Task: estimate the r2SCAN+rVV10//rev-vdW-DF2 result for CCHCCHCHO(ads) → CCHCCHCO(ads) + H(ads) on the Ru(0001) surface (remark: not checked against measurements).
Answer: ΔEr (each adsorbed species calculated separately) -0.39 eV

Q: What does rev-vdW-DF2//r2SCAN+rVV10 give for the reaction [C5H7O2]* + Ru(tmm)(CO)3 → [C5H7O2]Ru(tmm)(CO)2* + CO (Ru(tmm)(CO)3 = tricarbonyl(trimethylenemethane)ruthenium) at a full inhibitor layer of acetylacetone (enol) (bound by Hacac → C5H7O2* + ½ H2; 2.7 per nm²) on clean Co(0001) (1.47 nm² periodic slab model) (remark: not checked against measurements)?
A: The reaction energy to the adsorbed products, relative to the separated reactants is 1.30 eV.

Task: estimate the RPBE//rev-vdW-DF2 result for the splitting of a C6 chain into 2 CCC units (all species adsorbed) on the aluminum-terminated (110) face of Al3Ta (chain-C6: a chain of bare carbon atoms) (remark: not checked against measurements).
Answer: ΔEr (each adsorbed species calculated separately) -2.26 eV

Task: estimate the rev-vdW-DF2//r2SCAN+rVV10 result for the reaction [C6H4N3]H* + HfCp(NMe2)3 → [C6H4N3]Hf(C5H5)(NMe2)2* + HNMe2 (HfCp(NMe2)3 = (cyclopentadienyl)tris(dimethylamido)hafnium) at a full inhibitor layer of benzotriazole (bound by benzotriazole → C6H5N3*; 2.0 per nm²) on clean W(110) (1.48 nm² periodic slab model) (remark: not checked against measurements).
Answer: overall reaction energy, separated reactants to separated products -0.52 eV

Q: What does rev-vdW-DF2 give for the reaction Hhfac* → hfac* + H* on Cu(111) (Hhfac: hexafluoroacetylacetone (enol), hfac: hexafluoroacetylacetonate) (remark: not checked against measurements)?
A: The ΔEr (each adsorbed species calculated separately) is -0.10 eV.

Q: What does r2SCAN+rVV10 give for the reaction O-H* + SiHCl3 → O-SiHCl2* + HCl on methylated amorphous SiO2 with 2.8 Si-CH3/nm² and 1.4 OH/nm² (model of SiOCH) (1.45 nm² periodic slab model) (remark: not checked against measurements; one patch of a glass that a learned potential made; the slab may have a lower form)?
A: The reaction energy to the adsorbed products, relative to the separated reactants is -0.68 eV, the overall reaction energy, separated reactants to separated products is -0.45 eV and the product desorption energy is 0.23 eV.

Q: What does rev-vdW-DF2 give for the reaction [CH3][N]1[SiH]2[N]([CH3])[C]12[CH3]* → cyclo[C(CH3)(NCH3)N(CH3)SiH]* on Ir(111) (remark: not checked against measurements; a pose with a barely broken bond is lower; a bond is so stretched that an adsorbate may be little more than its pieces)?
A: The ΔEr (each adsorbed species calculated separately) is 0.40 eV.

Task: estimate the rev-vdW-DF2 result for the reaction CH3Br* → CH3* + Br* on Mo(110) (remark: not checked against measurements).
Answer: ΔEr (each adsorbed species calculated separately) -2.43 eV